Computed values

formula	case	functional	remark	result
OH-terminated SiO2(101) (α-cristobalite, single silanols, 4.9 OH nm⁻²)	etch step (*O)3SiH + HF(g) → (*O)2SiHF + *OH (HF breaking the Si-O back bond), cell area 1.63 nm²	transition-state theory on HSE06-D3(BJ)//r2SCAN+rVV10 with a CCSD(T) cluster correction	r2SCAN+rVV10 missed its lab check on barriers	log10(r/s⁻¹) for barrier crossing per vacant site from the gas at 1 Torr and 250 °C -7.3; log10(r/s⁻¹) for barrier crossing per vacant site from the gas at 1 Torr and 600 °C -3.3; log10(k/s⁻¹) for barrier crossing from the adsorbed state at 25 °C -14.7; log10(k/s⁻¹) for barrier crossing from the adsorbed state at 250 °C -3.1; log10(k/s⁻¹) for barrier crossing from the adsorbed state at 600 °C 3.0
clean Si(001)-2×1, strained by +1.5% in its plane	reaction SiH3CH3(g) → SiH2CH3* + H* (dissociative adsorption) at the two atoms of one dimer (bare Si and bare Si), 2.44 nm² cell	transition-state theory on RPBE//r2SCAN+rVV10	r2SCAN+rVV10 missed its lab check on barriers	log10(rate/s⁻¹) per free site from the gas at 1 Torr, 400 °C -0.2; log10(rate/s⁻¹) per free site from the gas at 1 Torr, 600 °C 0.3; log10(rate/s⁻¹) per free site from the gas at 1 Torr, 800 °C 0.6; log10(rate/s⁻¹) per free site from the gas at 1 Torr, 1000 °C 0.9
Si(110) surface with its remaining dangling bonds terminated by H	reaction SiHCl3(g) → SiHCl2* + Cl* (dissociative adsorption; SiHCl2 goes to the Ge atom and Cl to the Si atom) at two bonded surface atoms (bare Si and bare Ge), 1.25 nm² supercell	transition-state theory on HSE06-D3(BJ)//r2SCAN+rVV10	r2SCAN+rVV10 missed its lab check on barriers	log10(rate/s⁻¹) per free site from the gas at 1 Torr, 400 °C 2.0; log10(rate/s⁻¹) per free site from the gas at 1 Torr, 600 °C 1.8; log10(rate/s⁻¹) per free site from the gas at 1 Torr, 800 °C 1.7; log10(rate/s⁻¹) per free site from the gas at 1 Torr, 1000 °C 1.7; log10(k/s⁻¹) from the adsorbed state at 400 °C 9.5; log10(k/s⁻¹) from the adsorbed state at 600 °C 10.0